ordered Hf₀.₂₅Zr₀.₂₅Ti₀.₅O₂ (100) surface in Imm2, no. 44, 10.1 Å film; GGA-PBEsol (remark: doubtful: it includes the strain energy of another functional's geometry); surface energy: 0.98 J/m²
CsCu₂I₃ in Cmcm, no. 63, point defect Csᵢ⁰, 24-atom cell, from the pure elements; r²SCAN (remark: doubtful: it includes the strain energy of another functional's geometry); formation energy: 0.25 eV
ordered YSc₀.₅In₀.₅N₂ (112̄0) surface in R3̄m, no. 166, 6.7 Å film; GGA-PBEsol; electron affinity: 2.60 eV
TaMo₂S₅Se in Cm, no. 8, two-dimensional (2D) nanosheet, 2 layers; PBE+D3(BJ); density of states within about 0.2 eV of the Fermi level: 0.370 states/eV per atom
V₃Cr in Fm3̄m, no. 225; GGA-PBEsol; density of states within about 0.4 eV of the Fermi level: 1.355 states/eV per atom
Nb₂CAs MAX phase in P6₃/mmc, no. 194, point defect Ge_As, 1 in 8; MACE-MPA-0 (machine-learned potential); substitution energy: 0.38 eV
BiSbSe3, sheet; HSE; ionization potential: 6.01 eV
Bi₂Sb₄Se₉, two-dimensional (2D) nanosheet; PBE+D3(BJ); electron affinity: 4.86 eV
FeC₂N₂S₂ in C2/m, no. 12, two-dimensional (2D) nanosheet, 2 layers; GGA-PBEsol; work function: 5.06 eV
ordered AlSe₀.₅S₀.₅, point defect Cd_Al (next to 1 Al and 3 S) in a sheet, 7.14% Cd; r2SCAN+D3(BJ) (remark: doubtful); ionization potential: 6.24 eV
Cs₃P₂Cl₉ in P3̄m1, no. 164, point defect As_P, 1 in 4; r²SCAN; lattice constant a: 7.429 Å; lattice constant c: 8.903 Å; mean distance from the doped site to its 3 nearest neighbours: 2.386 Å; change in volume per atom: 0.856 %
La₆In₂CO in P4/mmm, no. 123; GGA-PBE; density of states within about 0.4 eV of the Fermi level: 0.672 states/eV per atom
rhombohedral Sb₂Se₃, two-dimensional (2D) nanosheet, 1 layer; PBE+D4; electron affinity: 4.79 eV [experiment: Sb2Se3 (Pnma): electron affinity = 4.15 eV]
SnGeO4 in Cmmm, (010) surface, 6.6 Å film; PBE+D3; surface energy: 1.05 J/m²
O3-NaTiO₂ in R3̄m, no. 166, point defect Ti_Na⁰, 28-atom cell; PW91 (remark: doubtful); net spin moment of the cell: 2.593 μB
Ti₃Cr₃S (010) surface in Cm, no. 8, 11.4 Å film; GGA-PBE (remark: doubtful); work function: 2.83 eV